{"formula": "amorphous SiO2 of ordinary density, built by bond switching", "case": "reaction Si-O + NH3 → Si-NH2 + H-O of one molecule with one Si-O bond, at one 1.63 Å bond picked for a low transition state, with the attacked Si bonded to 4 O, and the leaving O to 2 Si at an angle of 131° to the bond", "xc": "r2SCAN+rVV10", "remark": "this method missed its lab check on reaction energies; the glass is a bond-switching model", "reaction energy (from the free gas and the empty glass, negative if favourable) [eV]": -0.12}
{"formula": "an isolated pair of neutral N and Hf atoms", "case": "lowest electronic state found, relative to the separate atoms", "xc": "scalar-relativistic CCSD(T)", "remark": "not checked against measurements; lacks spin-orbit coupling, which matters here", "interaction energy (0.9 Å apart) [eV]": 73.45, "interaction energy (1 Å apart) [eV]": 40.44, "interaction energy (1.1 Å apart) [eV]": 21.29, "interaction energy (1.2 Å apart) [eV]": 9.831, "interaction energy (1.3 Å apart) [eV]": 2.833, "interaction energy (1.4 Å apart) [eV]": -1.398}
{"formula": "tetragonal PbTiO₃(001) film (space group P4mm) between two short-circuited SrO-terminated SrRuO₃(001) electrodes", "case": "17 cation planes thick, ending in TiO2, cubic perovskite SrRuO3 strained to fit the film, abrupt single-domain model, with Hf in place of all the outermost cations at its top interface, polarized away from the top interface, planes counted from the interface that the polarization points away from", "xc": "r2SCAN+rVV10", "remark": "not checked against measurements", "mean cation Bader charge in cation plane 1 [e]": 2.57, "mean cation Bader charge in cation plane 2 [e]": 1.38, "mean cation Bader charge in cation plane 3 [e]": 2.32, "mean cation Bader charge in cation plane 4 [e]": 1.44, "mean cation Bader charge in cation plane 5 [e]": 2.31, "mean cation Bader charge in cation plane 6 [e]": 1.44}
{"formula": "transfer of one hydrogen atom from CH₃CH₂OH* to the surface, leaving CH₂CH₂OH*, on Ru(0001) initially covered with 1.9 EtCp groups/nm²", "case": "supercell area of 1.59 nm²", "xc": "r2SCAN+rVV10//rev-vdW-DF2", "remark": "the same calculation in rev-vdW-DF2 missed its lab check on clean surfaces' barriers; any barrier to entering the layer is left out", "energy of the transition state relative to the gas-phase reactant [eV]": 0.00}